Simulation summary

Calculations on a-HfO2/a-In3GaZn2O8 interface with a nearby oxygen vacancy (a-In3GaZn2O8 side, 6.6 Å from interface 2, local coordination 1 Ga + 1 In + 1 Zn) with HSE06 (remark: one site in one model; a metastable level; the defect moves or rebonds away from this site; a nearby site is lower; a lower state of another sort isn't counted; this method missed its lab check; includes rebonding) yield a vertical level above valence band of amorphous In3GaZn2O8 (charge +1 to 0) of 2.78 eV, a vertical level above valence band of amorphous In3GaZn2O8 (charge 0 to +1) of 0.40 eV and a mass-weighted displacement ΔQ between the charge states (+1/0) of 17.5 amu^½ Å.